Simulation summary

Compound; Space group; Theory; Remark; Enthalpy of formation [eV per atom]; observed
Hf3ZrIn2; P-3m1; DFT (PBEsol); -; -0.2; -
BaNb2O6; C2/m; SevenNet-l3i5 (machine-learned potential); -; -2.7; -
ScInAl2N4; Cm; r2SCAN meta-GGA; -; -1.1; -
Sc3CoAl3Ga2; P-62m; MACE-MPA-0 (machine-learned potential); -; -0.6; -
PdAg; Fd-3m; MACE-MPA-0 (machine-learned potential); -; -0.1; -
PtIrAl2; Fm-3m; GAM; -; -0.8; -
ordered Hf0.75Zr0.25VSn; Amm2; AM05; doubtful: it includes the strain energy of another functional's geometry; -0.2; -
In3BP2As2; Amm2; PET-MAD-S 1.6 (machine-learned potential); -; -0.1; -
Pb6Bi3IBr2; C2/m; SevenNet-l3i5 (machine-learned potential); -; -0.3; -
Ti3VC4; Pm-3m; RPA@r2SCAN; -; -0.8; -
CsLi2TaS4; I-42m; PET-MAD-S 1.6 (machine-learned potential); -; -1.4; -
NaAlGeO4; I-4; r2SCAN meta-GGA; -; -2.4; -
Y2PdZnAl4; Amm2; HSE06 hybrid DFT; doubtful: it includes the strain energy of another functional's geometry; -0.7; -
InGa2Al3Sb6; Pmm2; r2SCAN meta-GGA; -; -0.2; -
SrCO3; Ama2; DFT (PBEsol); -; -2.3; SrCO3 (strontianite, Pnma): formation enthalpy = -1218.7 kJ/mol (298.15 K)
NaGeSb; R3m; SevenNet-l3i5+D3(BJ) (machine-learned potential); doubtful: it relaxed to a cell whose proportions differ from the given one's by over 8%; -0.2; -